Crystal  Symmetry  measured  Method  Result
Fe4GaInTa2  No. 123  -  r²SCAN  ρ_calc 11.26 g/cm³; formation energy ΔE_cp relative to the most competing phases 116 meV/atom; cohesion energy 5.02 eV atom⁻¹; D(E_F) 0.40 per eV per atom
Al2GeN4Zn  No. 121  -  r²SCAN  ρ_calc 4.74 g/cm³; formation energy ΔE_cp relative to the most competing phases 9 meV/atom; cohesion energy 4.94 eV atom⁻¹
LiBSe2  I-42d  -  r2SCAN+rVV10  ρ_calc 4.15 g/cm³; formation energy ΔE_cp relative to the most competing phases 8 meV/atom; cohesion energy 4.00 eV atom⁻¹
CoO3Tl  No. 62  -  r2SCAN+U  ρ_calc 10.00 g/cm³
CuGaSiY  No. 63  -  r²SCAN  ρ_calc 5.95 g/cm³; formation energy ΔE_cp relative to the most competing phases 9 meV/atom; cohesion energy 4.56 eV atom⁻¹; D(E_F) 0.25 per eV per atom
CNOs4Tc4  No. 166  -  r²SCAN  ρ_calc 15.91 g/cm³; formation energy ΔE_cp relative to the most competing phases 99 meV/atom; cohesion energy 7.01 eV atom⁻¹; D(E_F) 0.38 per eV per atom
AgNa2PS4  No. 31  -  revTPSS  ρ_calc 2.89 g/cm³
Ag3Cu3P12Si6Sn4  No. 160  -  r²SCAN  ρ_calc 4.75 g/cm³; formation energy ΔE_cp relative to the most competing phases 47 meV/atom; cohesion energy 3.79 eV atom⁻¹
ScZrN2  R-3m  -  r2SCAN+rVV10  ρ_calc 5.86 g/cm³; formation energy ΔE_cp relative to the most competing phases 11 meV/atom; cohesion energy 7.12 eV atom⁻¹; D(E_F) 0.24 per eV per atom
Cu4ZnPt3O8  C2/m  -  r2SCAN+U  ρ_calc 9.16 g/cm³; formation energy ΔE_cp relative to the most competing phases 35 meV/atom
As2Cd3Ga2SSe2  No. 31  -  r²SCAN  ρ_calc 5.31 g/cm³; formation energy ΔE_cp relative to the most competing phases 24 meV/atom; cohesion energy 2.89 eV atom⁻¹
NbSe4  No. 124  -  r²SCAN  ρ_calc 5.95 g/cm³; formation energy ΔE_cp relative to the most competing phases 49 meV/atom; cohesion energy 3.91 eV atom⁻¹; D(E_F) 0.23 per eV per atom
PdIBr  P42/n  -  r²SCAN  ρ_calc 4.69 g/cm³; formation energy ΔE_cp relative to the most competing phases 41 meV/atom; cohesion energy 2.56 eV atom⁻¹
Pb5BiTe6  P-3m1  -  vdW-DF-cx  ρ_calc 8.28 g/cm³; formation energy ΔE_cp relative to the most competing phases 42 meV/atom; D(E_F) 0.37 per eV per atom
Fe3NiPbSb12  No. 148  -  r²SCAN  ρ_calc 7.96 g/cm³; formation energy ΔE_cp relative to the most competing phases 61 meV/atom; cohesion energy 3.04 eV atom⁻¹; D(E_F) 0.36 per eV per atom
GeHfTe4  No. 36  density = 7.35 g/cm³ (orthorhombic, 113 K, X-ray density)  rev-vdW-DF2  ρ_calc 7.17 g/cm³; formation energy ΔE_cp relative to the most competing phases -5 meV/atom